Simulation summary

According to B2GP-PLYP-D3(BJ)//ωB97X-D3(BJ), the gas-phase dissociative electron attachment e⁻ + RhMe(CO)2 → Rh(CO)2 + CH3⁻ (remark: not checked against measurements) has a thermochemical threshold energy at 0 K of 2.33 eV.
According to r2SCAN-D4//ωB97X-D3(BJ), the gas-phase dissociative ionization e⁻ + GaMe3(OMe2) → GaMe3⁺ + Me2O + 2 e⁻ (remark: not checked against measurements) has a thermochemical threshold energy at 0 K of 8.89 eV.
At the CCSD(T)//ωB97X-D3(BJ) level, the ionizing electron–SiH2(OSiH3) collision in the gas phase that yields the SiH2 cation, a neutral SiH3O fragment and 2 free electrons (remark: not checked against measurements) shows a thermochemical threshold energy at 0 K of 13.61 eV.
According to r2SCAN-D4//ωB97X-D3(BJ), the gas-phase ion-pair formation e⁻ + HiPr-amd → CH3CHNHC(CH3)NCH(CH3)2⁺ + CH3⁻ + e⁻ (parent molecule: N,N'-diisopropylacetamidine) (remark: not checked against measurements) has a thermochemical threshold energy at 0 K of 8.88 eV.
According to ωB97M-V//ωB97X-D3(BJ), the gas-phase dissociative ionization e⁻ + ZnMe(OtBu) → Zn(OtBu) + CH3⁺ + 2 e⁻ (remark: not checked against measurements) has a thermochemical threshold energy at 0 K of 13.00 eV.
At the B2GP-PLYP-D3(BJ)//ωB97X-D3(BJ) level, the gas-phase reaction e + SiH3Cl → SiH3 + Cl⁺ + 2e (remark: not checked against measurements) shows a thermochemical threshold energy at 0 K of 17.46 eV.
According to PBE0-D3(BJ)//ωB97X-D3(BJ), the gas-phase dissociative ionization e⁻ + InMe2(dmp) → InMe(dmp)⁺ + CH3 + 2 e⁻ (dmp: 3-dimethylaminopropyl) (remark: not checked against measurements) has a thermochemical threshold energy at 0 K of 7.58 eV.
According to CCSD(T)//ωB97X-D3(BJ), the gas-phase dissociative electron attachment e⁻ + 1,4-C6H4F2 → C6H3F2 (SMILES Fc1[c]cc(F)cc1) + H⁻ (parent molecule: 1,4-difluorobenzene) (remark: not checked against measurements) has a thermochemical threshold energy at 0 K of 4.21 eV.
According to r2SCAN-D4//ωB97X-D3(BJ), the gas-phase dissociative electron attachment e⁻ + Pt(CO)2(NCMe) → Pt(CO)(NCMe)⁻ + CO (NCMe: acetonitrile) (remark: not checked against measurements) has a thermochemical threshold energy at 0 K of 0.20 eV.
At the B2GP-PLYP-D3(BJ)//ωB97X-D3(BJ) level, the gas-phase dissociative electron attachment e⁻ + TaCl4(OMe) → TaCl4⁻ + OCH3 (remark: not checked against measurements; a ground state's spin is unsure) shows a thermochemical threshold energy at 0 K of 2.51 eV.
According to B2GP-PLYP-D3(BJ)//ωB97X-D3(BJ), dissociative electron attachment to gas-phase W(OH)3 forming OH⁻ and W(OH)2 (remark: not checked against measurements; a ground state's spin is unsure) has a thermochemical threshold energy at 0 K of 2.46 eV.
At the CCSD(T)//ωB97X-D3(BJ) level, the gas-phase ion-pair formation e⁻ + La(SH)2 → La(SH)⁺ + SH⁻ + e⁻ (remark: not checked against measurements) shows a thermochemical threshold energy at 0 K of 7.18 eV.
At the ωB97M-V//ωB97X-D3(BJ) level, the dissociative attachment of a free electron to HfOI (gas phase, products HfO⁻ and I) (remark: not checked against measurements; includes a large, rough spin-orbit shift) shows a thermochemical threshold energy at 0 K of 2.08 eV.
According to PBE0-D3(BJ)//ωB97X-D3(BJ), the gas-phase DEA channel NiCl2(AsH3) + e⁻ → NiCl(AsH3)⁻ (rearranged) + Cl (remark: not checked against measurements) has a thermochemical threshold energy at 0 K of 1.40 eV.
According to B2GP-PLYP-D3(BJ)//ωB97X-D3(BJ), the gas-phase dissociative ionization e⁻ + furan → C4H3O⁺ (SMILES [c]1ccoc1) + H + 2 e⁻ (remark: this method's mean absolute error is over its lab check's limit) has a thermochemical threshold energy at 0 K of 13.99 eV.
At the ωB97M-V//ωB97X-D3(BJ) level, the gas-phase dissociative electron attachment e⁻ + InH(NEtMe) → In(NEtMe)⁻ + H (remark: not checked against measurements) shows a thermochemical threshold energy at 0 K of 1.01 eV.